ScAlO3 (space group P63cm) by r2SCAN => ρ_calc 3.89 g/cm^3, cohesive energy Ec 6.80 eV per atom; vs measured: ScAlO3 (perovskite, Pnma): density = 4.28 g/cm³
trirutile Cr2TeO6 by r2SCAN+U => ρ_calc 5.79 g/cm^3, decomposition energy (negative if stable) -124 meV/atom
Sr2HgS3 (space group I4/mmm) by r2SCAN+rVV10 => ρ_calc 5.18 g/cm^3, decomposition energy (negative if stable) 114 meV/atom, cohesive energy Ec 3.94 eV per atom
CuAu2O4 (space group I4_1/a) by r2SCAN+U => ρ_calc 8.15 g/cm^3, decomposition energy (negative if stable) 60 meV/atom
Sc2PdSi3 (space group Pmmn) by r2SCAN => ρ_calc 4.57 g/cm^3, decomposition energy (negative if stable) 71 meV/atom, cohesive energy Ec 5.13 eV per atom, electronic density of states at the Fermi level N(EF) 0.44 per eV per atom
Mn7RuO16 (space group Cmmm) by r2SCAN+U => ρ_calc 5.44 g/cm^3, decomposition energy (negative if stable) 9 meV/atom, electronic density of states at the Fermi level N(EF) 0.06 per eV per atom
LaRuSi3 (space group Cmmm) by r2SCAN => ρ_calc 5.55 g/cm^3, decomposition energy (negative if stable) 164 meV/atom, cohesive energy Ec 5.42 eV per atom, electronic density of states at the Fermi level N(EF) 0.53 per eV per atom
YHfOF5 (space group Pmc21) by r2SCAN => ρ_calc 6.71 g/cm^3, decomposition energy (negative if stable) 88 meV/atom, cohesive energy Ec 6.36 eV per atom
BiCuOSe (space group P4/nmm) by r2SCAN+rVV10 => ρ_calc 8.95 g/cm^3, decomposition energy (negative if stable) -11 meV/atom, cohesive energy Ec 3.82 eV per atom; vs measured: density = 8.9 g/cm³ (298 K, theoretical density from cell)
Li2In3Ge3 (space group P6_3cm) by PBEsol => ρ_calc 5.35 g/cm^3, decomposition energy (negative if stable) 78 meV/atom, electronic density of states at the Fermi level N(EF) 0.26 per eV per atom
Na2(N3)Cl (space group R-3m) by r2SCAN+rVV10 => ρ_calc 2.02 g/cm^3, decomposition energy (negative if stable) 16 meV/atom, cohesive energy Ec 3.81 eV per atom
Pd3SnO8 (space group P2/m) by r2SCAN => ρ_calc 6.70 g/cm^3, decomposition energy (negative if stable) 32 meV/atom, cohesive energy Ec 3.96 eV per atom